[PBEsol on r2SCAN geometries] nickel monoaluminide (NiAl) (Pm-3m), vacancy-mediated Co diffusion, substituting for Al, as a complex with a vacant Al site (remark: not checked against measurements): vacancy–solute binding energy, positive for attraction = 0.09 eV